DFT results

Within a mean-field microkinetic model on rev-vdW-DF2 (worse than guessing on published processes), the Rh(hfac)(CO)2/N2O thermal ALD process for Rh on Rh(111) (doses: 10 Pa for 2 s then 100 Pa for 10 s, with 5 s purges, hfac: hexafluoroacetylacetonate) (remark: this model missed its lab check; the model has no sink for the precursor's carbon, so any that stays limits growth; self-limited growth; not yet steady) is found to have a net Rh growth per cycle (200 °C) of 0.25 atoms/nm². The etch step (*Si)Si(OH)3 + H2O(g) + H2O(g) → *SiH + H2O(g) + Si(OH)4(g) (H2O breaking the last Si-Si back bond, with a second H2O as the proton's relay; once the site has reacted with 2 H2O) on H/Si(111) at a coverage of one H on every top-layer Si atom (1.15 nm² cell) was studied in rev-vdW-DF2//r²SCAN+rVV10 (remark: r2SCAN+rVV10 missed its lab check on barriers; may include the relief of strain in an etched pit), where its reverse barrier (from an intermediate) equals 2.23 eV. Au_i in low quartz (SiO2) (in the lowest form on its migration path) was studied in r2SCAN (remark: a rival form or path lies close; not checked against measurements), where its lowest principal value of the elastic dipole (positive if it expands the crystal) (charge -1, Fermi level at the valence band top) equals 8.5 eV, its middle principal value of the elastic dipole (positive if it expands the crystal) (charge -1, Fermi level at the valence band top) equals 12.1 eV and its highest principal value of the elastic dipole (positive if it expands the crystal) (charge -1, Fermi level at the valence band top) equals 12.2 eV. Within LAK on r²SCAN geometries, an O atom (bonded to 1 In and 2 Ga; 3.21 Å from the defect) at interstitial H (charge -1; as a hydroxyl; nearest metals Ga at 2.3 Å, In at 2.4 Å, Ga at 2.6 Å, Zn at 2.6 Å and In at 2.6 Å) in amorphous In-Ga-Zn oxide (In:Ga:Zn = 1:2:1) (remark: such values missed their lab check; a learned potential made the glass; metals trap two of the electrons, and in HSE06 such forms are almost never as stable as charge +1; includes a lasting rearrangement of the glass) is found to have a quadrupole coupling C_Q of ¹⁷O of 5.22 MHz.